crystal & symmetry & case & theory & remark & result \\
\hline
Ge$_{2}$Si & C2/m, #12 & +1% biaxial strain in the (001) plane, other dimensions held & PET-MAD-S 1.6 (machine-learned potential) & without LO-TO splitting & maximum zone-center phonon frequency (no LO-TO splitting) 444 cm-1 \\
CuCrO$_{2}$ & C2/m, #12 & at 20 GPa & HSE03 & - & net spin moment 0.00 μB per atom \\